Computed values

At the PET-MAD-S 1.6 (machine-learned potential) level, CsCl-type LiAg (Pm-3m) (remark: without LO-TO splitting) shows a highest zone-center phonon frequency of 319 cm-1.

According to DFT-PBEsol, ordered Mg0.5Cd0.5Te (#156) (+1.5% biaxial strain in the (0001) plane, other dimensions held) (remark: without LO-TO splitting) has a highest zone-center phonon frequency of 235 cm-1.